Calculations on trigonal W2TiCr2N5 (P3m1, no. 156) (+2% biaxial strain in the (0001) plane) with OFR2 yield a magnetic moment of 0.2 μB per atom.
With BEEF-vdW, we obtain for orthorhombic MnCu3Se2S2 (Cmm2, no. 35) a magnetic moment of 0.2 μB per atom.
Calculations on tetragonal FeMo2B2 (P4/mbm, no. 127) (+2.4% biaxial strain in the (110) plane, other dimensions held) with WC yield a magnetic moment of 0.4 μB per atom.
With SCAN+rVV10, we obtain for orthorhombic Co2FeZr2 (Immm, no. 71) a magnetic moment of 0.6 μB per atom.
With r²SCAN, we obtain for rhombohedral ZrNiO3 (R-3, no. 148) a magnetic moment of 0.4 μB per atom.
With r²SCAN, we obtain for Sc2HfTiRu2Co2 (P4mm) (+2.25% shear strain between [001] and [110]) a magnetic moment of 0.1 μB per atom.
Calculations on orthorhombic Co4Rh2WMo (Amm2, no. 38) with mBEEF yield a magnetic moment of 0.4 μB per atom.
Calculations on orthorhombic MnK2Se2 (Ibam, no. 72) with LDA (remark: not the ground state) yield a magnetic moment of 1.0 μB per atom.
With HSE06, we obtain for tetragonal Mg3AgFe2 (P4/mmm, no. 123) a magnetic moment of 1.0 μB per atom.
Calculations on rhombohedral LaFeO3 (R-3c) (-2% uniaxial strain along [11-20]) with PBEsol yield a magnetic moment of 0.6 μB per atom. When unstrained LaFeO3 (orthorhombic perovskite, Pnma) is measured, the saturation moment per atom is 0.0088 μB (single crystal, in a saturating field, weak ferromagnetic moment of canted antiferromagnet).
With r²SCAN, we obtain for orthorhombic Au2Ce2O2TeS (Imma, no. 74) a magnetic moment of 0.1 μB per atom.
Calculations on tetragonal Co6BSnPb (P4/nmm, no. 129) with AM05 yield a magnetic moment of 0.2 μB per atom.